crystal, symmetry, case, method, remark, result
4H-SiC, "P6_3mc, hexagonal", "O–C defect pair (O_i–C_i), 4H polytype, charge 0, C1 symmetry, local vibrational mode: the 3rd highest of 6, shared by the defect's C and O", r2SCAN, -, share of the mode's kinetic energy (on the defect's O) 0.45; share of the mode's kinetic energy (on a C 1.48 Å from the defect's O) 0.20; share of the mode's kinetic energy (on the defect's C) 0.10; share of the mode's kinetic energy (on a Si 1.66 Å from the defect's O) 0.06; share of the mode's kinetic energy (on a C 1.52 Å from the defect's C) 0.05; angle of the motion from the c axis (for the defect's O) 12 degrees
α-quartz SiO2, -, "Pd on the Si site (Pd_Si), N↑ − N↓ equivalent to 2 μB at q = 0 and 1 μB at q = -1, higher-lying local minimum at q = 0", r2SCAN + one-dimensional multiphonon theory with HSE06 coupling, "a lower state was found; other routes probably dominate; depends on where the coupling is taken; such values missed their lab check badly, and real capture can be far faster", direct multiphonon capture cross-section at 300 K (hole capture at charge -1) 1.9e-16 cm²
Si–O bond cleavage in the tin silicate cluster model Si(OH)3–OSn(OH)3 by F⁻ in aqueous solution, -, "plus 3 explicit H2O, etchant conc. 1 M, proceeding associatively", LC-ωPBE-D3(BJ)/SMD//B3LYP-D4, "this method missed its lab check; the change with temperature is unreliable; the metal has fewer neighbors than in many solids, so may react far more easily than its film; the metal may hold too few waters; forms with a further bridge, which can be much lower, were left out", "log10 of the Eyring rate per bond in s⁻¹ (80 °C, 1 mol/L of etchant) 3.7"
SiHN(CH3)2* → N(CH3)2* + SiH* on Si-terminated TaSi2(10-12), -, -, rev-vdW-DF2, not checked against measurements, reaction energy (each species adsorbed separately) -0.31 eV
amorphous indium gallium oxide with an atomic In:Ga ratio of 1:1, -, "O atom (neighbours Ga at 1.95 Å (which has 5 O), In at 2.03 Å (3 O), In at 2.17 Å (5 O); 2.75 Å from the defect) at an O vacancy (charge +1; the missing O was bonded to 1 In and 2 Ga; nearest metals In at 1.5 Å, Ga at 1.8 Å, Ga at 3.5 Å, Ga at 3.5 Å and In at 3.5 Å)", r2SCAN, a learned potential made the glass; this form is never the stable one in HSE06, net s spin on the atom (in its PAW sphere) 0.003 electrons; net p spin on the atom (in its PAW sphere) 0.054 electrons
the gas-phase ion-pair formation e⁻ + GeMe3(CH2Ph) → GeMe2(CH2Ph)⁺ + CH3⁻ + e⁻, -, -, ωB97M-V//ωB97X-D3(BJ), not checked against measurements, thermochemical threshold energy at 0 K 9.32 eV
amorphous InGaZnO4, -, "In atom (neighbours O at 2.02, 2.10, 2.11 and 2.12 Å; nearest metal Ga at 3.15 Å; 2.68 Å from the defect) at interstitial H (charge 0; as H on metal; nearest metals Zn at 1.7 Å, In at 2.1 Å, In at 2.7 Å, In at 3.1 Å and Ga at 3.3 Å)", HSE06 on r2SCAN geometries, a learned potential made the glass; the structure isn't a minimum in HSE06; this method's Ga and In couplings were 30 to 70% too small in two measured radicals; the isotropic part lacks core polarization; this form is never the stable one in HSE06, isotropic ¹¹⁵In hyperfine coupling -84.4 MHz; principal ¹¹⁵In hyperfine value (smallest in size) -81.7 MHz; principal ¹¹⁵In hyperfine value (middle in size) -83.0 MHz; principal ¹¹⁵In hyperfine value (largest in size) -88.4 MHz
a Si dangling bond (backed by two Ge and one Si) near the interface of HfO2/SiO2 on Si0.75Ge0.25(001) strained to Si, -, "0.6 Å into the Si0.75Ge0.25 from interface 4, the lower (001) face of Si0.75Ge0.25 against SiO2, total charge 0, reaction: Si-H → bare Si + H on a nearby anion", RPBE, one path at one site in one model; the same calculation in HSE06 missed its lab check, forward barrier 2.08 eV
diamond cubic Si, Fd-3m, "S on Si's site next to interstitial H, net spin 0 μB at charge +1 and 1 μB at charge 0", HISS, depends on the cell's size, mass-weighted displacement ΔQ between the charge states (+1/0) 0.52 amu^½ Å; largest displacement of an atom between the charge states (+1/0) 0.03 Å
Ir self-diffusion along the coincidence interface of Ir(111) with two sheets of graphene, -, "surface cell ratio 13:16, relative rotation 13.9°, residual graphene strain -0.5% / -0.5%", rev-vdW-DF2, the same calculation in r2SCAN missed its lab check; an idealized interface, migration barrier of the Ir vacancy (along [-101]) 2.21 eV; migration barrier of the Ir vacancy (along [1-21]) 2.21 eV; migration barrier of the Ir self-interstitial (along [-101]) 0.79 eV; migration barrier of the Ir self-interstitial (along [1-21]) 0.79 eV
amorphous phase of In-Ga-Zn-O with 4:2:3 cation stoichiometry, -, "O atom (neighbours Zn at 2.00 Å (which has 5 O), In at 2.10 Å (4 O), In at 2.30 Å (5 O), In at 2.31 Å (5 O); 2.6 Å from the defect) at an O vacancy (charge 0; the missing O was bonded to 1 In, 1 Ga and 1 Zn; nearest metals Ga at 1.6 Å, Zn at 1.7 Å, In at 2.3 Å, In at 3.0 Å and Zn at 3.1 Å)", r2SCAN, not checked against measurements; a learned potential made the glass; with the core hole its sign may differ, initial-state O 1s binding-energy shift (relative to its element's mean in the defect-free film) 0.46 eV; initial-state O 1s binding-energy shift (relative to the same atom without the defect) 0.31 eV
N on O's site in amorphous Ga-Zn oxide (Ga:Zn = 1:1), -, "at an O site originally bonded to Ga at 1.83 Å, Ga at 1.88 Å, Zn at 1.99 Å, Fermi level at the conduction band minimum, against ½N2 and ½O2", HISS, "a learned potential made the glass; not checked against measurements, and a related check on crystals missed; a single hole may be bound too weakly; one site in one model", formation energy (charge 0) 4.41 eV
wurtzite-structure AlN with 8.33% of its cation sites occupied by La, -, "(0001) growth plane, -2% biaxial strain, one quasi-random Al44La4N48 simulation cell, free of domain walls", PBEsol, not checked against measurements, elastic constant C11 337 GPa; elastic constant C12 157 GPa; elastic constant C13 114 GPa; elastic constant C33 351 GPa; elastic constant C44 81 GPa
"dicobalt hexacarbonyl tert-butylacetylene adsorbed on hydroxylated monoclinic ZrO2(-111), with 4.5 bridging OH per nm²", -, "non-dissociative adsorption, θ = 0.75 nm⁻²", HSE06-D3//r2SCAN+rVV10, "not checked against measurements; at best metastable, as a reacted form is lower in r2SCAN+rVV10", adsorption energy (negative if bound) -1.38 eV
atomic Al(ads) on the Al-terminated (100) plane of CsCl-type RuAl, -, "unreconstructed surface, lowest-energy termination", r2SCAN, not checked against measurements; uses lower magnetic states in which it wasn't relaxed, "effective formation energy (against the bulk, stoichiometric crystal at 300 °C) 2.19 eV"
the third intermediate in the aqueous cleavage of the Ge-Ge bond of GeH(OH)2-GeH3 (a cluster model of germanium) by F⁻, -, "3 further explicit waters, etchant at 1 mol/L, associative path; at this point: with the bond broken and a new group on the center", ωB97M-V/SMD//B3LYP-D4, -, intrinsic atomic orbital charge on the central Ge 1.51 e; intrinsic atomic orbital charge on the leaving Ge -0.38 e; Ge-F Wiberg bond order (new bond) 0.48
gaseous SOF3⁻, -, "singlet, anion of: trifluorooxosulfur", ωB97X-D3(BJ), -, zero-point energy 0.294 eV; lowest harmonic wavenumber 223 cm-1; highest harmonic wavenumber 1277 cm-1
"aqueous conversion of [Sn(C2O4)(OH)2(H2O)2] (octahedral, singlet, ligand bound by 2 carboxyl O) to [Sn(C2O4)(OH)2(H2O)3] (pentagonal bipyramidal, singlet, ligand bound by 2 carboxyl O)", -, "balanced by liquid water; ligand, in any protonation state: oxalate", ωB97M-V/SMD//B3LYP-D4 with 12 explicit outer waters and a learned potential's vibrations, not checked against measurements; unsure by about 10 kJ/mol, standard Gibbs energy change at 25 °C 26.0 kJ/mol
reaction cyclo[C(CH2CH3)(SiCl3)CHCHCHCH]* → (EtCp)* + SiCl3* on Ni/Si-terminated NiSi(010) (axes b < a < c), -, -, r2SCAN+rVV10//rev-vdW-DF2, "the same calculation in rev-vdW-DF2 missed its lab check; the barrier may be too low, as DFT didn't follow the whole path", activation barrier from the adsorbed reactant 2.22 eV; energy of the transition state relative to the gas-phase reactant -0.27 eV
5-layer stack of MoS2 in AbA BaB AcA CaC AcA stacking, -, "atomic planes listed from the bottom, A/B/C for anions and a/b/c for cations", r2SCAN+rVV10, not checked against measurements, valence band maximum relative to the vacuum above (at Γ) -5.541 eV; share of the valence band maximum on layer 1 from the bottom 3 %; share of the valence band maximum on layer 2 from the bottom 20 %; share of the valence band maximum on layer 3 from the bottom 40 %; share of the valence band maximum on layer 4 from the bottom 30 %; share of the valence band maximum on layer 5 from the bottom 7 %
substitution step from [MoO2(OH)2(H2O)] + C7H6O3 to [MoO2(C7H5O3)(OH)(H2O)] + H2O in water, -, "ligand, in any protonation state: salicylate", DLPNO-CCSD(T)/CBS//B3LYP-D4 plus ωB97M-V/SMD solvation with no outer waters, "not checked against measurements, and ωB97M-V/SMD's mean absolute error on binding constants is 8.1 log units", log10 of the equilibrium constant at 25 °C 2.0
fluorine incorporated in place of oxygen in an amorphous Ga-Zn-O network (Ga-to-Zn ratio of 1 to 5), -, "at an O position whose bonds to Zn were 1.82, 2.05, 2.12 and 2.18 Å long before the defect was created", DD-PBE0, a learned potential made the glass; not checked against measurements; one site in one model, "reaction energy of filling the O vacancy (negative if favourable) (from ½F2, charge 0 when empty and +1 when filled, Fermi level at the conduction band minimum) -3.47 eV; reaction energy of filling the O vacancy (negative if favourable) (from ½F2, charge +2 when empty and +1 when filled, Fermi level at the conduction band minimum) -4.83 eV"
the reaction MoO2Cl2* → MoO2Cl* + Cl* on Si-terminated tetragonal MoSi2(112) precovered with 16.9 Si per nm², -, 1.24 nm² cell, rev-vdW-DF2, this method missed its lab check on clean surfaces' barriers; the surface itself rearranges; the layer rearranges into a lower form than its reference; the layer has a lower arrangement that the search missed; counts from the reactant's rearranged layer, activation barrier from the adsorbed reactant 0.32 eV
Al at the Σ9 (114)[1-10] symmetric tilt grain boundary in fcc Ir, -, "substituting on the most compressed Ir site, one solute atom per 1.25 nm²", r2SCAN, this method missed its lab check, segregation energy from a substitutional site in bulk Ir (negative if bound) 0.13 eV